First-principles data

Zr₂NiS₄ (Cm, #8), (0 1 0) surface, 7.3 Å film by r²SCAN+rVV10 -> electron affinity 4.09 eV
ordered Mg₀.₅Cd₀.₅S (Pna2₁, #33), (0 1 0) surface, 8.1 Å film by EV93 -> electron affinity 3.06 eV
ordered Ga₀.₄Al₀.₆As₀.₄Sb₀.₆ (R3m, #160), (11-20) surface, 4.2 Å film by HSE12s -> electron affinity 3.59 eV
Cd₃O₂S (Cc, #9), (0 1 0) surface, 17.0 Å film by DFT-r2SCAN -> electron affinity 5.37 eV
Ga₂Al₂NP₃ (Cm, #8), (0 1 0) surface, 7.3 Å film by TASK -> electron affinity 3.41 eV
Mg₂BN₂Br (C2/c, #15), (0 0 1) surface, 12.2 Å film by DFT-HSE06 -> electron affinity 2.40 eV
BeZnS₂ (Cm, #8), (0 1 0) surface, 9.0 Å film by r²SCAN+D4 -> electron affinity 3.27 eV
stannic oxide (SnO₂) (Pnma, #62), (0 0 1) surface, 16.9 Å film by r²SCAN+D3(BJ) -> electron affinity 6.35 eV [experimental value: SnO2 (P42/mnm): electron affinity = 4.5 eV]
wurtzite gallium(III) phosphide, (11-20) surface, 7.7 Å film by rVV10 -> electron affinity 3.96 eV [experimental value: GaP (F-43m): electron affinity = 4 eV (300 K)]
2H-CdI2 (P-3m1), sheet, 3 layers by DFT (LDA) -> electron affinity 4.01 eV
ordered MoSe₁.₅Te₀.₅, 2D sheet by DFT-r2SCAN (remark: doubtful) -> electron affinity 4.24 eV
Sr₂BeP₂ (Cmc2₁, #36), (1 0 0) surface, 5.9 Å film by HSEsol+SOC -> electron affinity 2.66 eV